Calculated properties

r²SCAN+rVV10 run on orthorhombic NaTl2AgSe2 (Ibam, No. 72) finished: volume = 26.1 Å³/atom
r2SCAN run on La2Al3Ge4 (Cmce) finished: volume = 20.8 Å³/atom
r²SCAN+rVV10 run on monoclinic InPSe2S2 (C2, No. 5) finished: volume = 25.9 Å³/atom
r²SCAN+rVV10 run on PtIn6Bi2 (P-62m) finished: volume = 26.1 Å³/atom